DFT results

Crystal & Method & Reacting Cr-Cl bond length in reactant 1 [Å] & Mayer bond order of the reacting Cr-Cl bond in the first reactant & Hirshfeld charge of Cr in the first reactant [e] & R_H–I (reacting bond in reactant 2) [Å] & Mayer bond index for the H-I bond that reacts in the second reactant \\
\hline
the gas-phase protolysis CrO2Cl2 + HI → CrO2ClI + HCl & ωB97X-D3(BJ) & 2.11 & 1.05 & 0.70 & 1.61 & 0.99 \\